DFT results

r2SCAN meta-GGA gives an ordered alloy formed by replacing 1 out of every 16 Si atoms with Ge in Si in Fd-3m (neutral Si15Ge supercell, space group F-43m, (111)[11-2] shear, all other stress components relaxed) a ΔV/V_0 at shear strain γ = 21% of -1.5 %, a ΔV/V_0 at shear strain γ = 24.5% of -2.1 %, a ΔV/V_0 at shear strain γ = 28% of -2.8 %, a ΔV/V_0 at shear strain γ = 31.5% of -3.6 %, a ΔV/V_0 at shear strain γ = 33.2% of -4.0 % and a ΔV/V_0 at shear strain γ = 34.1% of -4.3 %.